At the revTPSS level, HgSbTeI (space group Cm, no. 8) (remark: doubtful: it includes the strain energy of another functional's geometry) shows a formation energy per atom of -0.20 eV per atom.

According to MACE-MPA-0 (machine-learned potential), Ag3Cd2BiO6 (space group C2/m) has a formation energy per atom of -0.83 eV per atom.

According to DFT (PBEsol), ScHfCuGa (space group F-43m, no. 216) has a formation energy per atom of -0.36 eV per atom.

At the DFT-LDA level, TiVSn<sub>2</sub>S<sub>8</sub> (space group P2/m, no. 10) (remark: doubtful: it includes the strain energy of another functional's geometry) shows a formation energy per atom of -0.79 eV per atom.

According to DFT (r2SCAN), SrMg<sub>2</sub>Ag<sub>2</sub>Sn<sub>2</sub> (space group R-3m, no. 166) has a formation energy per atom of -0.39 eV per atom.

According to DFT (PBEsol), NbCoCuIn (space group F-43m, no. 216) has a formation energy per atom of -0.05 eV per atom.

At the PET-OMAD-S (machine-learned potential) level, ordered W<sub>0.5</sub>Mo<sub>0.5</sub>Ge (space group P-6m2, no. 187) shows a formation energy per atom of -0.01 eV per atom.

At the r2SCAN+D3(BJ) level, BeCd4SSe4 (space group R3m) (remark: doubtful: it includes the strain energy of another functional's geometry) shows a formation energy per atom of -0.72 eV per atom.

At the optB88-vdW level, Mg<sub>2</sub>Sc<sub>2</sub>Ir<sub>4</sub>B (space group I4/mmm, no. 139) (remark: doubtful: it includes the strain energy of another functional's geometry) shows a formation energy per atom of -0.66 eV per atom.

At the DFT (PBEsol) level, Mo<sub>2</sub>PtPd<sub>6</sub> (space group C2/m, no. 12) shows a formation energy per atom of -0.13 eV per atom.

According to DFT (PBEsol), a nanosheet of HfCrS<sub>2</sub>Te<sub>2</sub> (space group P2/m, no. 10) (1 layer) (remark: doubtful: it includes the strain energy of another functional's geometry) has a formation energy per atom of -0.74 eV per atom.

At the DFT (r2SCAN) level, Au<sub>3</sub>Ag<sub>2</sub>BiIn<sub>2</sub> (space group Fmmm, no. 69) (remark: doubtful: it includes the strain energy of another functional's geometry) shows a formation energy per atom of -0.01 eV per atom.

According to DFT (r2SCAN), CdZn4Se2Te3 (space group R3m) has a formation energy per atom of -0.62 eV per atom.

According to SevenNet-0 (machine-learned potential), VCr2Co5 (space group I4/mmm) has a formation energy per atom of -0.02 eV per atom.

At the r2SCAN+rVV10 level, Sr<sub>3</sub>Pd<sub>2</sub>As<sub>3</sub> (space group Cmcm, no. 63) (remark: doubtful: it includes the strain energy of another functional's geometry) shows a formation energy per atom of -1.11 eV per atom.

At the hybrid DFT (HSE06) level, Cs<sub>2</sub>RbKCd<sub>4</sub>Sb<sub>2</sub>As<sub>2</sub> (space group P1, no. 1) shows a formation energy per atom of -0.47 eV per atom.